Compound; Space group; Case; Method; Result; experiment
BaFeSbO6; P312; spins alternating (10-11) planes; PBEsol; net magnetic moment 0.00 μB/atom; -
TaCo2Ni; I-4m2; -; PBEsol; volume 11.8 Å³/atom; -
R-niobium pentoxide; #12; ε_[001] = +2.4%, uniaxial; vdW-DF3-opt1; mean electron effective mass 0.73 m_e; unstrained Nb2O5 (phase not stated): electron mass 3 m_e (density-of-states)
Cs2TeO2F4; #139; -; DD-r2SCANH; theoretical band gap 8.21 eV; -
KFeAlH6; P312; on the lattice of KOsAlH6; GW (G0W0 from r2SCAN); theoretical band gap 2.63 eV; -
TlCrF6; #148; biaxial ε∥ = -0.75%, (0001) plane; HSE06; largest spin moment on one atom 2.561 μB; -
K2SrPbI6; #225; -; PET-OMAD-S (machine-learned potential); formation energy -1.32 eV/atom; -
hafnium germanate; #88; biaxial ε∥ = +2.4%, (110) plane; HSE06; "onset of strong absorption (10 per μm) 6.343 eV; reflectance at 589 nm 11.10 %; refractive index at 589 nm 1.999; extinction coefficient at 589 nm 0.000; refractive index at 193 nm 2.607; extinction coefficient at 193 nm 0.203"; -